Formula & Space group & System & Method & Remark & Result \\
\hline
α-cristobalite SiO2(101) with 4.9 single silanols per nm² & - & reaction O-H* + Al(OMe)3 → O-Al(OMe)2* + MeOH (first ligand exchange), 1.63 nm² cell & r2SCAN+rVV10 & charges from the smooth valence density & Bader charge on the reacting Al atom in the transition state 2.48 e \\
zinc-blende InP & - & Ni atom occupying an In lattice site, q = -1, S = 2/2, without phonon–carrier scattering, n_def = 1×10²⁰ cm⁻³ & PBEsol (partly with r2SCAN force constants) + T-matrix and Boltzmann transport & the same calculation in r2SCAN missed its lab check on dopants that give free carriers; the defect's scattering is probably a little low; leaves out scattering by the defect's spin or reorientation; from a small supercell, whose images affect the defect strongly; sensitive to a small gap between the defect's levels & mean inverse phonon lifetime at 0.5 THz from defect-induced force-constant changes alone 2.0 ns⁻¹; mean inverse phonon lifetime at 1 THz from defect-induced force-constant changes alone 150 ns⁻¹; mean inverse phonon lifetime at 1.5 THz from defect-induced force-constant changes alone 57 ns⁻¹; mean inverse phonon lifetime at 2 THz from defect-induced force-constant changes alone 69 ns⁻¹; mean inverse phonon lifetime at 3 THz from defect-induced force-constant changes alone 14 ns⁻¹ \\
monoclinic HfO2 & P21/c & C on O's site next to La on Hf's site, on the O site with 3 Hf neighbours at a mean 2.08 Å, net spin 2 μB at charge +1 and 1 μB at charge 0, in a metastable form at charge 0 & r2SCAN & it has rearranged away from the named sites; one charge is never the lowest (negative U); such energies were too low in their lab check & vertical transition energy for radiative electron capture, initial charge state +1 1.27 eV; Franck-Condon photoionization energy for electron release from charge 0 3.44 eV \\
fluorinated anatase TiO2(101), with 5.2 terminal F and 5.2 bridging F per nm², after replacing 5.2 O per nm² by 2 F each & - & 1.16 nm² cell & r2SCAN+rVV10 & a rebuilt layer, which a real surface needn't reach; from a provisional projection & mean ICOHP for F-Ti pairs where the added F binds to 2 Ti -3.21 eV; average F–Ti ICOBI of added F atoms coordinated to 2 Ti 0.39 \\
amorphous phase of GeSe2 & - & reaction Se-Se + H2 → Se-H + H-Se of one molecule with one Se-Se bond, avg. over 2 typical bond sites & r2SCAN on r2SCAN+rVV10 geometries & the same calculation in r2SCAN+rVV10 missed its lab check on reaction energies; a learned potential made the glass & reaction energy ΔE referenced to the isolated molecule and the bare glass, negative if favorable 0.10 eV \\
amorphous In-Ga-Zn-O (In:Ga:Zn = 2:1:2) & - & In atom (bonded to 6 O; 3.27 Å from the defect) at interstitial H (charge -1; as H on metal; nearest metals Zn at 1.6 Å, Ga at 1.8 Å, In at 2.8 Å, In at 3.1 Å and In at 3.3 Å) & r2SCAN & not checked against measurements; a learned potential made the glass; usually not the lowest form at this charge; without the cell's charged background, about 0.2 eV higher per unit of positive charge; with the core hole its sign may differ & initial-state ΔBE(In 1s) vs. the In mean in the defect-free film 0.38 eV; change in the atom's initial-state In 1s binding energy on introducing the defect 0.03 eV \\
individual Ag adatom on Au(111) at +1.5% (tensile) in-plane biaxial strain & - & - & r2SCAN+rVV10 & - & d(ad–Au), shortest, most stable site 2.70 Å; adsorption height at the most stable site, measured from the clean surface's topmost atom 2.00 Å; Bader charge in the ground-state adsorption site 0.24 e; magnitude of the adatom's Hirshfeld magnetic moment (spin only) at the lowest-energy site 0.00 μB; hcp-site energy referenced to the fcc site 0.024 eV \\
freestanding (100)-oriented Hf0.5Zr0.5O2 thin film 6 cation layers thick, cut from the ferroelectric orthorhombic Pca2_1 phase & - & polar axis c, Hf and Zr in alternate planes, 1×2 cell, bare, doped with 1 Y for Hf and 1 interstitial H per 51 Å² cell, dopants in the middle layers & r2SCAN+rVV10 & not checked against measurements; the doped film is only metastable & mean doping-induced bond-vector change in cation layer 1 from the face with the higher pre-doping vacuum level 0.16 Å; mean doping-induced bond-vector change in cation layer 2 from the face with the higher pre-doping vacuum level 0.23 Å; mean doping-induced bond-vector change in cation layer 3 from the face with the higher pre-doping vacuum level 0.16 Å; mean doping-induced bond-vector change in cation layer 4 from the face with the higher pre-doping vacuum level 0.06 Å; mean doping-induced bond-vector change in cation layer 5 from the face with the higher pre-doping vacuum level 0.02 Å; mean doping-induced bond-vector change in cation layer 6 from the face with the higher pre-doping vacuum level 0.01 Å \\
atomic N adsorbed on Rh(211) precovered with 9.4 NH per nm² & - & 1.07 nm² cell & rev-vdW-DF2 & the layer rearranges into a higher form than its reference, and a lower one may exist & adsorbate net charge from Bader charge analysis -0.71 e; work function shift upon adsorption 0.26 eV; wavenumber of the stiffest harmonic adsorbate mode 585 cm-1 \\
amorphous In-Ga-Zn-O (In:Ga:Zn = 2:3:1) & - & In atom (neighbours O at 2.09, 2.14, 2.15, 2.17 and 2.17 Å; nearest metal Zn at 3.09 Å; 6.31 Å from the defect) at an O vacancy holding one H (charge 0; as H on metal; the missing O was bonded to 1 In and 2 Ga; nearest metals Ga at 1.8 Å, Ga at 2.0 Å, In at 2.5 Å, In at 2.6 Å and Ga at 3.5 Å) & HSE06 on r2SCAN geometries & not checked against measurements; a learned potential made the glass; it may ionize in a larger cell; this method's Ga and In couplings were 30 to 70% too small in two measured radicals; the isotropic part lacks core polarization; this form is never the stable one in HSE06 & a_iso(¹¹⁵In) 185 MHz; principal hyperfine parameter A_ii of ¹¹⁵In (smallest in magnitude) 184 MHz; middle eigenvalue of the In-115 hyperfine matrix (ordered by magnitude) 184 MHz; strongest principal hyperfine coupling to the indium-115 nucleus 187 MHz \\
PtAl2 intermetallic & Fm-3m & free-standing (100) nanofilm (thickness 1.67 nm), thickness 11 atomic layers, two Al-terminated surfaces, T = 300 K, I ∥ [011] & PBEsol + non-self-consistent spin-orbit coupling on rescaled r2SCAN geometries & not checked against measurements & G_ball/W 14.6 G₀/nm; conductance per unit cross-section in the ballistic limit 0.676 ×10¹⁵ S/m²; ballistic conductance per unit area relative to bulk 0.789; conductivity relative to bulk at the same constant relaxation time 0.657 \\
amorphous In-Ga-Zn oxide (In:Ga:Zn = 5:1:6) & - & O atom (bonded to 3 In and 1 Zn; 3.84 Å from the defect) at an O vacancy with one H 3.3 Å away (charge -1; as H on metal; the missing O was bonded to 2 In and 2 Zn; the metals nearest to the vacant site are In at 1.6 Å, Zn at 1.8 Å, Zn at 2.0 Å, Zn at 2.3 Å and Zn at 3.6 Å) & r2SCAN & not checked against measurements; a learned potential made the glass; it may ionize in a larger cell; metals trap two of the electrons, and in HSE06 such forms are almost never as stable as charge +1; without the cell's charged background, about 0.2 eV higher per unit of positive charge; with the core hole its sign may differ & initial-state ΔBE(O 1s) vs. the O mean in the defect-free film 0.05 eV; change in the atom's initial-state O 1s binding energy on introducing the defect -0.03 eV \\